Computed values

LAK on r2SCAN geometries run on amorphous InGaZnO4, Zn atom (neighbours O at 1.92, 1.92, 2.09 and 2.32 Å; nearest metal Zn at 2.83 Å; 2.21 Å from the defect) at an O vacancy (charge +1; the missing O was bonded to 1 In, 1 Ga and 2 Zn; nearest metals Ga at 1.9 Å, Zn at 2.2 Å, Zn at 2.3 Å, In at 2.4 Å and Zn at 3.3 Å) (remark: not checked against measurements; a learned potential made the glass; it may ionize in a larger cell; the isotropic part lacks core polarization; this form is never the stable one in HSE06) finished: isotropic HFCC of ⁶⁷Zn = 18.9 MHz, smallest-magnitude principal value of the ⁶⁷Zn hyperfine tensor = 12.9 MHz, ⁶⁷Zn hyperfine coupling Ayy (intermediate-magnitude principal value) = 17.3 MHz, ⁶⁷Zn hyperfine principal value (largest in magnitude) = 26.6 MHz